## Ag$_{5}$CuSn$_{2}$ (Immm), (010) plane strained biaxially by +0.8%
PBE results
longest center-to-vertex distance in the Sn coordination polyhedron: 3.642 Å
lattice strain perpendicular to the (010) planes: -0.855 %

## SnSiGe2 (Pmm2), -2% biaxial strain in the (010) plane
r2SCAN results
longest center-to-vertex distance in the Sn coordination polyhedron: 2.580 Å
lattice strain perpendicular to the (010) planes: 1.191 %